DFT results

Y2Pt4InSi3 in P-4m2 by DFT-r2SCAN -> principal EFG component Vzz at the Y site 4.50 ×10²¹ V/m², electric field gradient asymmetry η at the yttrium nucleus 0.32, principal EFG component Vzz at the In site -9.33 ×10²¹ V/m², electric field gradient asymmetry η at the indium nucleus 0.00, absolute value of the nuclear quadrupole coupling constant of indium 174 MHz, maximum indium nuclear quadrupole resonance (NQR) frequency 29.0 MHz
K2Tl3GaBr6 in C2/m by r2SCAN+rVV10 -> principal EFG component Vzz at the K site 0.22 ×10²¹ V/m², electric field gradient asymmetry η at the potassium nucleus 0.47, absolute value of the nuclear quadrupole coupling constant of potassium 0.316 MHz, maximum potassium nuclear quadrupole resonance (NQR) frequency 0.164 MHz, principal EFG component Vzz at the Ga site -0.61 ×10²¹ V/m², electric field gradient asymmetry η at the gallium nucleus 0.43
(NH4)2C8O4F4 in C2/m by r2SCAN+rVV10 shifted to the HSE06 gap -> direct optical absorption onset E_onset at 1 μm⁻¹ 4.47 eV, theoretical absorption threshold measured from the band-gap energy 0.19 eV, direct optical absorption onset E_onset at 10 μm⁻¹ 4.49 eV, α_dir(589 nm) 0.00 per μm, theoretical maximum power conversion efficiency of a 0.5 μm thick solar cell from direct absorption 0.0 %
MnAlCm3S7 in P6_3 by DFT-r2SCAN -> absolute value of the nuclear quadrupole coupling constant of aluminum 0.842 MHz, maximum aluminum nuclear quadrupole resonance (NQR) frequency 0.253 MHz
K3BiCl6 in P2_1/c by r2SCAN+rVV10 -> n-type DOS effective mass 3.3 m_0, conduction-band effective DOS at 300 K 1.5e+20 cm⁻³, splitting between the lowest and second-lowest conduction bands 0.00 eV, mh* 7.1 m_0, valence band DOS mass 7.5 m_0, hole effective density of states (Nv) at 300 K 5.1e+20 cm⁻³
Cs2CuMnCl6 in P4/nmm by r2SCAN+U+rVV10 -> shortest Cu–Cl bond length 2.32 Å, shortest Mn–Cl bond length 2.38 Å, shortest Cs–Cl bond length 3.49 Å
Sr2GeSb2 in P21/c by r2SCAN+rVV10 -> average net Bader charge per Sr atom 1.40 e, average net Bader charge per Ge atom -0.33 e, average net Bader charge per Sb atom -1.24 e
K2EuGeSe5 in P21/c by r2SCAN+rVV10 -> modulus of elasticity in shear 14.3 GPa, modulus of elasticity in tension 36.7 GPa, Poisson's ratio ν 0.29, density 4.53 g/cm3, inverse volume compressibility 28.4 GPa, universal elastic anisotropy index 0.42 [experiment: density = 4.404 g/cm³ (monoclinic, 167 K, X-ray density)]
Tl2Pb2Se3 in C2/m by r2SCAN+rVV10 -> electron band mass 0.18 m_0
Hf4GeP7 in Pm by DFT-r2SCAN -> ρλ along the worst axis 235 ×10⁻¹⁶ Ω m²
CaPdPt2O6 in Cmmm by DFT-r2SCAN -> average net Bader charge per Ca atom 1.60 e, average net Bader charge per Pd atom 0.95 e, average net Bader charge per Pt atom 1.61 e, average net Bader charge per O atom -0.96 e
niobium iron antimonide half-Heusler by DFT-r2SCAN -> average net Bader charge per Nb atom 1.09 e, average net Bader charge per Fe atom -0.69 e, average net Bader charge per Sb atom -0.40 e
CsH2F in Pmmn by r2SCAN+rVV10 -> principal EFG component Vzz at the Cs site 9.47 ×10²¹ V/m², electric field gradient asymmetry η at the cesium nucleus 0.41, absolute value of the nuclear quadrupole coupling constant of cesium 0.786 MHz, maximum cesium nuclear quadrupole resonance (NQR) frequency 0.165 MHz, principal EFG component Vzz at the H site 3.21 ×10²¹ V/m², electric field gradient asymmetry η at the hydrogen nucleus 0.01
PbY2CoO6 in P2_1/c by r2SCAN+U -> shortest Co–O bond length 2.06 Å, shortest Pb–O bond length 2.15 Å, shortest Y–O bond length 2.24 Å
AgHgPS3 in Cc by DFT-r2SCAN -> average volume per atom 22.1 Å3/atom
Sc3S in Cmcm by DFT-r2SCAN -> ρλ along the worst axis 174 ×10⁻¹⁶ Ω m²
cubic lanthanum manganite by r2SCAN+U -> theoretical Eg (insulating spin channel) 3.83 eV
RbKNbBr6 in P-31c by r2SCAN+rVV10 -> average atomic basin volume of rubidium from Bader analysis 29.4 Å3, average atomic basin volume of potassium from Bader analysis 22.6 Å3, average atomic basin volume of niobium from Bader analysis 13.4 Å3, average atomic basin volume of bromine from Bader analysis 41.7 Å3
BaYBi in I4/mmm by r2SCAN+rVV10 -> magnetic moment on the barium atom 0.10 μB, magnetic moment on the yttrium atom 0.42 μB, magnetic moment on the bismuth atom -0.03 μB
Pd8Pt2Sn in C2/m by DFT-r2SCAN -> Pd 4d contribution to N(EF) in states per eV per Pd atom 1.03, Pt 5d contribution to N(EF) in states per eV per Pt atom 1.59, Sn 5s contribution to N(EF) in states per eV per Sn atom 0.084, Sn 5p contribution to N(EF) in states per eV per Sn atom 0.20
C32H28MnO10 in P-1 by r2SCAN+rVV10 -> average net Bader charge per Mn atom 1.61 e, average net Bader charge per H atom 0.14 e, average net Bader charge per C atom 0.21 e, average net Bader charge per O atom -1.23 e
SrMgSi in P6_3/mmc by DFT-r2SCAN -> average net Bader charge per Sr atom 1.35 e, average net Bader charge per Mg atom 1.39 e, average net Bader charge per Si atom -2.74 e
InGaAl2S6 in C2/c by r2SCAN shifted to the HSE06 gap -> refractive index n (λ → ∞) 2.29, optical permittivity ε_opt 5.23, real part of the complex refractive index at 589 nm 2.41, double refraction at long wavelengths 0.137, refractive-index anisotropy at 589 nm 0.152, direct optical absorption onset E_onset at 1 μm⁻¹ 2.78 eV
AuSnSe in Pnma by r2SCAN+rVV10 -> imaginary dielectric function ε2 (interband only) at 0.5 eV 19, imaginary dielectric function ε2 (interband only) at 0.75 eV 21, imaginary dielectric function ε2 (interband only) at 1 eV 26, imaginary dielectric function ε2 (interband only) at 1.25 eV 25, imaginary dielectric function ε2 (interband only) at 1.5 eV 21, imaginary dielectric function ε2 (interband only) at 2 eV 22